r²SCAN+rVV10 run on N-bound MoO2Br fragment from the reaction of MoO2Br2 with surface N-H (byproduct HBr) on amorphous Si3N4 having 4.3 NH2 and 4.3 NH per nm², H2 adsorbed, cell footprint 1.16 nm² (remark: one patch of a glass that a learned potential made; the precursor's own reaction is doubtful; the slab has a lower form) finished: shortest distance from the molecule's H to the surface's N = 2.84 angstrom, net Bader charge of the adsorbed molecule = -0.01 e